DFT results

low-density amorphous structure of InGaZnO4 at 4.75 grams per cubic centimetre, In atom (bonded to 5 O; 3.63 Å from the defect) at an O vacancy holding one H (charge -1; as H on metal; the missing O was bonded to 3 In; nearest metals In at 2.0 Å, In at 2.6 Å, In at 2.9 Å, Zn at 3.1 Å and In at 3.6 Å) by r2SCAN (remark: not checked against measurements; a learned potential made the glass; metals trap two of the electrons, and in HSE06 such forms are almost never as stable as charge +1; without the cell's charged background, about 0.2 eV higher per unit of positive charge; with the core hole its sign may differ) → initial-state In 1s binding-energy shift (relative to its element's mean in the defect-free film) 0.22 eV, initial-state In 1s binding-energy shift (relative to the same atom without the defect) 0.04 eV